Computed values

formula  symmetry  case  functional  net moment [μB/atom]
tetragonal Sr₂FeIr₄Ge₃  P4̄m2  on the lattice of Ca2FeIr4Ge3  v2-sregTM  0.33
RuCo4Cu3  Pmmm  -  GGA-PBEsol  0.95